Calculated properties

the reactant complex of the gas-phase insertion MoHCp(CO)3 + SiCl2 → Mo(SiHCl2)Cp(CO)3 (S = 0) was studied in ωB97X-D3(BJ), where its Mo-H distance (bond that the reaction breaks) equals 1.75 Å, its Mo-H Mayer bond order (bond that the reaction breaks) equals 0.53, its Mo-Si distance (bond that the reaction forms) equals 3.50 Å, its Mo-Si Mayer bond order (bond that the reaction forms) equals 0.19, its Si-H distance (bond that the reaction forms) equals 1.81 Å and its Si-H Mayer bond order (bond that the reaction forms) equals 0.36.